According to HSEsol+SOC, HfInSe (hafnium indium selenide) [P4/nmm] has a DOS within ~0.2 eV of E_F of 0.278 states/eV per atom.
At the PBEsol level, In2Al2N3P [Pmm2] shows a DOS within ~0.2 eV of E_F of 0.083 states/eV per atom.